cubic Dy4NiGa12 (No. 229) was studied in r²SCAN, where its electrons per atom (filled shells, Dy 5d) equals 2.4, its band centre from the Fermi level (filled shells, Dy 5d) equals -2.89 eV, its electrons per atom (filled shells, Ni 3d) equals 8.9, its band centre from the Fermi level (filled shells, Ni 3d) equals -2.35 eV, its electrons per atom (filled shells, Ga 4s) equals 1.1 and its band centre from the Fermi level (filled shells, Ga 4s) equals -6.45 eV.
MnFe2Al3 (Pmmm) was studied in r²SCAN, where its electrons per atom (filled shells, Mn 3d) equals 5.9, its band centre from the Fermi level (filled shells, Mn 3d) equals -2.40 eV, its electrons per atom (filled shells, Fe 3d) equals 6.8, its band centre from the Fermi level (filled shells, Fe 3d) equals -2.66 eV, its electrons per atom (filled shells, Al 3p) equals 2.5 and its band centre from the Fermi level (filled shells, Al 3p) equals -4.01 eV.
orthorhombic HfZrV4 (No. 22) was studied in r²SCAN, where its electrons per atom (filled shells, Hf 5d) equals 3.1, its band centre from the Fermi level (filled shells, Hf 5d) equals -1.35 eV, its electrons per atom (filled shells, Zr 4d) equals 3.2, its band centre from the Fermi level (filled shells, Zr 4d) equals -1.35 eV, its electrons per atom (filled shells, V 3d) equals 3.9 and its band centre from the Fermi level (filled shells, V 3d) equals -1.28 eV.
Within r²SCAN, Sr2YPtO6 (P21/c) is found to have an electrons per atom (filled shells, Y 4d) of 1.3, a band centre from the Fermi level (filled shells, Y 4d) of -3.07 eV, an electrons per atom (filled shells, Pt 5d) of 7.3, a band centre from the Fermi level (filled shells, Pt 5d) of -4.45 eV, an electrons per atom (filled shells, O 2p) of 5.0 and a band centre from the Fermi level (filled shells, O 2p) of -2.62 eV.
Within r²SCAN, Y6Ag5Sn (Immm) is found to have an electrons per atom (filled shells, Y 4d) of 2.1, a band centre from the Fermi level (filled shells, Y 4d) of -2.01 eV, an electrons per atom (filled shells, Ag 4d) of 9.7, a band centre from the Fermi level (filled shells, Ag 4d) of -5.20 eV, an electrons per atom (filled shells, Sn 5s) of 1.4 and a band centre from the Fermi level (filled shells, Sn 5s) of -7.82 eV.
triclinic C13H14CuN4O2S (No. 2) was studied in r2SCAN+rVV10, where its electrons per atom (filled shells, N 2p) equals 3.4, its band centre from the valence band top (filled shells, N 2p) equals -5.38 eV, its electrons per atom (filled shells, H 1s) equals 0.6, its band centre from the valence band top (filled shells, H 1s) equals -6.05 eV, its electrons per atom (filled shells, S 3p) equals 4.5 and its band centre from the valence band top (filled shells, S 3p) equals -2.40 eV.
cubic Gd6Mg23C (No. 225) was studied in r²SCAN, where its electrons per atom (filled shells, Gd 5d) equals 2.6, its band centre from the Fermi level (filled shells, Gd 5d) equals -1.42 eV, its electrons per atom (filled shells, Gd 4f) equals 7.0, its band centre from the Fermi level (filled shells, Gd 4f) equals -5.62 eV, its electrons per atom (filled shells, C 2p) equals 3.3 and its band centre from the Fermi level (filled shells, C 2p) equals -2.18 eV.
triclinic Rb4CdSi2O7 (No. 2) was studied in r²SCAN, where its electrons per atom (filled shells, Rb 4p) equals 6.0, its band centre from the valence band top (filled shells, Rb 4p) equals -9.68 eV, its electrons per atom (filled shells, Cd 4d) equals 9.9, its band centre from the valence band top (filled shells, Cd 4d) equals -7.34 eV, its electrons per atom (filled shells, Si 3p) equals 0.9 and its band centre from the valence band top (filled shells, Si 3p) equals -3.90 eV.
Within r2SCAN+rVV10, monoclinic AsS2 (No. 12) is found to have an electrons per atom (filled shells, As 4s) of 1.9, a band centre from the valence band top (filled shells, As 4s) of -10.33 eV, an electrons per atom (filled shells, As 4p) of 2.6, an electrons per atom (filled shells, S 3p) of 4.3 and a band centre from the valence band top (filled shells, S 3p) of -3.50 eV.
cubic Sc4AgAl12 (No. 229) was studied in r²SCAN, where its electrons per atom (filled shells, Sc 3d) equals 2.1, its band centre from the Fermi level (filled shells, Sc 3d) equals -2.05 eV, its electrons per atom (filled shells, Ag 4d) equals 9.7, its band centre from the Fermi level (filled shells, Ag 4d) equals -6.92 eV, its electrons per atom (filled shells, Al 3p) equals 2.3 and its band centre from the Fermi level (filled shells, Al 3p) equals -3.75 eV.
Within r2SCAN+rVV10, tetragonal Fr3Cu2Br7 (No. 139) is found to have an electrons per atom (filled shells, Cu 3d) of 9.5, a band centre from the Fermi level (filled shells, Cu 3d) of -2.11 eV, an electrons per atom (filled shells, Br 4p) of 5.6 and a band centre from the Fermi level (filled shells, Br 4p) of -1.94 eV.
Within r²SCAN, ScCu9Ga2 (R-3m) is found to have an electrons per atom (filled shells, Ga 4p) of 2.5 and a band centre from the Fermi level (filled shells, Ga 4p) of -3.74 eV.